gas-phase dissociative ionization e⁻ + SnMe2I2 → SnMeI2 + CH3⁺ + 2 e⁻; r2SCAN-D4//ωB97X-D3(BJ) (remark: not checked against measurements); thermodynamic energy threshold E_thr at 0 K 12.62 eV